Computed values

Formula	Symmetry	Case	Theory	¹¹⁹Sn isomer shift [mm/s]
bct tin	I4/mmm	-	r²SCAN+rVV10, calibrated	2.93
MgSnO2F2	Pmma	element: Sn	r²SCAN, calibrated	0.05